Calculated properties

- chalcopyrite beryllium silicon nitride [I-42d]: DFT (r2SCAN) (remark: without LO-TO splitting) maximum zone-center phonon frequency (no LO-TO splitting) 903 cm⁻¹